Task: estimate the r²SCAN result for Al2 Ni7 Sc3 [R-3m, No. 166].
Answer: interband ε2 (0.5 eV) 91, interband ε2 (0.75 eV) 57, interband ε2 (1 eV) 43, interband ε2 (1.25 eV) 34, interband ε2 (1.5 eV) 34 and interband ε2 (2 eV) 15